DFT results

Formula  Functional  Remark  Thermochemical threshold Eth(0 K) [eV]
gas-phase dissociative ionization e⁻ + GaMe(nBu) → GaMe + nBu⁺ (rearranged) + 2 e⁻  PBE0-D3(BJ)//ωB97X-D3(BJ)  not checked against measurements  8.31